Calculated properties

Calculations on the (110) NiRu surface (space group P4/mmm) (5.4 Å thick) with r2SCAN+rVV10 yield a WF of 4.9 eV.
With PBE+D3(BJ), we obtain for an atomically thin sheet of TaSnS$_{2}$Se$_{2}$ (space group P2/m) (2 layers thick) a WF of 5.4 eV.
With DFT (PBEsol), we obtain for the (100) FeB-type hafnium monosilicide surface (13.7 Å thick) a WF of 2.8 eV.
With r2SCAN meta-GGA, we obtain for the (001) ordered Zr$_{0.2}$Ti$_{0.8}$N surface (space group I4/m) (4.3 Å thick) a WF of 2.4 eV.
With DFT (PBE), we obtain for an atomically thin sheet of HfVSe$_{4}$ (space group P2/m) (2 layers thick) a WF of 5.4 eV.
Calculations on the (110) RuNiSi$_{2}$ surface (space group P4/mmm) (6.2 Å thick) with r2SCAN meta-GGA yield a WF of 4.8 eV.
Calculations on the (100) B11 TiCu surface (9.4 Å thick) with RPBE yield a WF of 3.4 eV.
Calculations on the (11-20) surface of CrP (space group P63/mmc) (9.1 Å film) with DFT (PBE) (remark: doubtful) yield a WF of 4.6 eV.
Calculations on the (100) FeCoB$_{2}$ surface (space group I-4m2) (4.4 Å thick) with DFT (PBEsol) yield a WF of 5.0 eV.
With DFT-LDA, we obtain for the (010) PtNiGe$_{2}$ surface (space group P2$_{1}$/m) (7.3 Å thick) a WF of 4.8 eV.
With r2SCAN+D3(BJ), we obtain for the (111) copper surface (space group Fm-3m) (16.5 Å thick) a WF of 4.9 eV. As measured, it has a work function of 4.89 eV (fcc, single crystal, (111) face).
With DFT (PBE), we obtain for the (11-20) surface of NiCu (space group P-6m2) (7.4 Å film) a WF of 4.5 eV.